Calculated properties

Compound; System; Functional; Remark; Centroid of the O K-edge absorption (over 528 to 548 eV, with 1 eV broadening, calibrated to ZnO's measured peak, mean over the 3 sites where it's bonded to 2 Ga) [eV]; Centroid of the O K-edge absorption (over 528 to 548 eV, with 1 eV broadening, calibrated to ZnO's measured peak, mean over the 14 sites where it's bonded to 2 Ga and 1 Zn) [eV]; Centroid of the O K-edge absorption (over 528 to 548 eV, with 1 eV broadening, calibrated to ZnO's measured peak, mean over the 7 sites where it's bonded to 3 Ga) [eV]; Centroid of the O K-edge absorption (over 528 to 548 eV, with 1 eV broadening, calibrated to ZnO's measured peak, mean over the 3 sites where it's bonded to 3 Ga and 1 Zn) [eV]; Shift of the onset of the O K-edge absorption (relative to the same atom without the defect, mean over 32 sites) [eV]; Shift of the onset of the O K-edge absorption (relative to the same atom without the defect, lowest of 32 sites) [eV]
amorphous GaZnO_x (Ga/Zn = 5/1); O atom (of those within 4 Å) whose 1s level changes most at an O vacancy (charge 0); r2SCAN with half a core hole; "such values missed their lab check; a learned potential made the glass; some sites include a lasting rearrangement of the glass"; 538.78; 539.10; 539.17; 539.24; -0.47; -1.32